First-principles data

* La₂MgNiO₆ (#148), Cr_Ni defect, at the defect's most favorable μ limit: r2SCAN with HSE06 band edges formation energy E_f of the defect with charge +1 for a Fermi level at the top of the valence band -1.43 eV, formation energy E_f of the defect with charge 0 for a Fermi level at the top of the valence band 0.05 eV, formation energy E_f of the defect with charge -1 for a Fermi level at the top of the valence band 2.38 eV
* BaSr2Zn (P4mm): r2SCAN resistivity × MFP, worst axis 43.4 ×10⁻¹⁶ Ω m², spin polarization of the current -3 %
* LaEu₂Pt₃Pb₃ (#38): r2SCAN η of the EFG at La 0.13, η of the EFG at Eu 0.49
* film of tetragonal tantalum arsenide (001) on tetragonal Nb₅Te₄ (110): r2SCAN+rVV10 (remark: the work of separation and contact potential missed their lab checks) ideal work of separation 0.59 J m⁻², minimum atom–atom distance between film and substrate 2.88 Å, Φ(TaAs) − Φ(Nb₅Te₄) 0.27 eV
* Ti₂Mn₃Fe (#166): r2SCAN distance to the convex hull 50 meV per atom
* K₂CuHgF₆ (#87): r2SCAN+U EFG Vzz (Hg) -21.4 ×10²¹ V/m², η of the EFG at Hg 0.00, size of the Hg NMR quadrupolar coupling CQ 200 MHz, highest Hg NQR frequency 100 MHz